Q: What does PBEsol give for NbCoSi (space group F-43m)?
A: The cell volume per atom is 14.4 Å3/atom.

Q: What does PBEsol give for LaZnGa (space group Imm2, No. 44)?
A: The formation enthalpy is -0.55 eV per atom.

Q: What does PET-OMAD-S (machine-learned potential) give for ordered Sn0.4Ge0.6S (space group Immm, No. 71)?
A: The lowest optical phonon frequency at Γ (imaginary shown as negative) is -101.7 cm⁻¹.

Q: What does r2SCAN give for MgY2SiSe6 (space group R-3)?
A: The cell volume per atom is 24.7 Å3/atom.

Task: estimate the LDA result for AgCdAsS4 (space group I-4, No. 82).
Answer: theoretical minimum direct band gap 1.215 eV

Task: estimate the rev-vdW-DF2 result for PdN2F14 (space group I4/m, No. 87) ((001) in-plane biaxial strain of +4.5%, no out-of-plane cell relaxation).
Answer: elastic strain energy 5.216 meV per atom and mean biaxial stress (tension positive) 1.365 GPa

Task: estimate the BLYP result for La2Se2HF (space group P-6m2, No. 187) (remark: without LO-TO splitting).
Answer: highest phonon wavenumber at q = 0 (without LO–TO splitting) 827 cm⁻¹

Q: What does PBEsol give for In4AlP3Sb2 (space group Imm2) (at 4 GPa)?
A: The theoretical band gap is 0.29 eV.